{"compound": "Co₅Ni", "space_group": "Cmmm", "method": "PBEsol", "E_f [eV atom⁻¹]": 0.0}
{"compound": "Ba2HfBiO6", "space_group": "R-3", "method": "PBEsol", "E_f [eV atom⁻¹]": -2.7}
{"compound": "C4H5N3Se5", "space_group": "P-1", "method": "HSE06+D3(BJ)", "remark": "doubtful: it includes the strain energy of another functional's geometry", "E_f [eV atom⁻¹]": 0.2}
{"compound": "Ge₂MoTe₄", "space_group": "C2/m", "method": "LDA", "remark": "doubtful: it relaxed to a cell whose proportions differ from the given one's by over 8%", "E_f [eV atom⁻¹]": 0.1}
{"compound": "In₂SnGeSe₄", "space_group": "P2/m", "method": "PBEsol", "E_f [eV atom⁻¹]": -0.4}
{"compound": "Ge5Si7C4", "space_group": "Pm", "method": "PBEsol", "E_f [eV atom⁻¹]": 0.3}
{"compound": "La₂LuAlO₆", "space_group": "I4/m", "method": "MACE-MPA-0+D3(BJ) (machine-learned potential)", "E_f [eV atom⁻¹]": -3.6}
{"compound": "ZrSn₂Se₆", "space_group": "P-31m", "method": "HSE06+D3(BJ)", "remark": "doubtful: it includes the strain energy of another functional's geometry", "E_f [eV atom⁻¹]": -0.7}
{"compound": "AgCu5", "space_group": "R32", "method": "OFR2", "E_f [eV atom⁻¹]": 0.1}
{"compound": "C₂H₈CdI₂N₄S₂", "space_group": "P2₁/c", "method": "SevenNet-l3i5+D3(BJ) (machine-learned potential)", "E_f [eV atom⁻¹]": -0.4}
{"compound": "NpCuAsO", "space_group": "P4/nmm", "method": "rMS-RPBEl", "remark": "doubtful: it includes the strain energy of another functional's geometry", "E_f [eV atom⁻¹]": -1.3}
{"compound": "Hf₂CrMn", "space_group": "Fm-3m", "method": "RPA@PBEsol", "remark": "doubtful: it includes the strain energy of another functional's geometry", "E_f [eV atom⁻¹]": 0.0}
{"compound": "Ag₈In₃Au", "space_group": "R3m", "method": "LDA", "remark": "doubtful: it includes the strain energy of another functional's geometry", "E_f [eV atom⁻¹]": 0.1}
{"compound": "CuAl₄MnSe₈", "space_group": "R3m", "method": "HSE06", "E_f [eV atom⁻¹]": -0.9}
{"compound": "Ga₄Al₃P₂As₅", "space_group": "R3m", "method": "vdW-DF-cx", "remark": "doubtful: it includes the strain energy of another functional's geometry", "E_f [eV atom⁻¹]": -0.4}
{"compound": "Ge₆Si₃C", "space_group": "I-4m2", "method": "r2SCAN", "E_f [eV atom⁻¹]": 0.3}